First-principles data

When Sc on Zr's site next to a vacancy of O in monoclinic ZrO2 in P21/c (charge +2, spin 1/2, on the O site with 3 Zr at a mean 2.09 Å, about C1 symmetry, nucleus: O with 3 Zr at 2.05 to 2.22 Å, 2.59 Å from the atom with the most spin) is calculated with HSE, the isotropic ¹⁷O hyperfine coupling a is -17.5 MHz, the axial ¹⁷O hyperfine coupling b (A∥ = a + 2b) is -14.6 MHz, the quadrupole coupling eQVzz/h of ¹⁷O is -1.73 MHz, the field-gradient asymmetry η is 0.79, the net spin on the atom (in its Voronoi cell) is 0.085 electrons and the net s spin on the atom (in its PAW sphere) is 0.003 electrons. When a pair of substitutional titanium (replacing aluminum) and interstitial oxygen atoms in RuAl (ruthenium monoaluminide) in Pm-3m (CsCl type structure, 108-site supercell, 3.43 Å apart, sharing no host neighbours, O beside 2 Al and 2 Ru) is calculated with PBEsol on rescaled r2SCAN geometries (remark: not checked against measurements), the binding energy (positive if they attract) is -0.058 eV. When an O atom (bonded to 3 Ga; 2.57 Å from the defect) at an O vacancy holding one H (charge -1; as H on metal; the missing O was bonded to 3 Ga; nearest metals Ga at 2.0 Å, Ga at 2.2 Å, Ga at 2.2 Å, Ga at 3.4 Å and In at 3.5 Å) in In-Ga-O in the amorphous phase (In:Ga at. ratio 1:5) is calculated with r²SCAN (remark: such values missed their lab check; a learned potential made the glass; it may ionize in a larger cell; metals trap two of the electrons, and in HSE06 such forms are almost never as stable as charge +1), the quadrupole coupling C_Q of ¹⁷O is 6.17 MHz and the field-gradient asymmetry η is 0.73. We ran r2SCAN+rVV10 on the reaction GeH3(g) + H* → GeH4(g) (abstraction by a radical) at a surface Sn atom next to Ge on H-passivated Ge(001)-(2×1) (2.56 nm² cell) (remark: not checked against measurements) and found that its reaction energy (from the separated reactants to the separated products) is -0.92 eV, its reaction energy (from the separated reactants to the adsorbed products, before desorption) is -1.07 eV and its desorption energy of the gaseous product is 0.16 eV.